Computed values

r2SCAN run on Li4AgSbS4 (P21/m) finished: total magnetic moment per atom = 0.00 Bohr magnetons per atom
r2SCAN+rVV10 run on Na3Sc3Zr2Se10 (C2/m) finished: total magnetic moment per atom = 0.00 Bohr magnetons per atom